formula & space group & case & method & result \\
\hline
Co₂Al₅ & C2/m & (100) facet, 4.2 Å thick layer & DFT-PBE & average distance from each atom to its closest neighbor 2.576 Å; height difference between the highest and lowest nuclei in the film 3.756 Å; shortest interatomic contact 2.553 Å \\
Ni₃S₂ & - & (101̄1)-oriented slab, approx. thickness 12 Å, Mg instead of the outermost Ni & DFT-PBE & work function φ 4.38 eV \\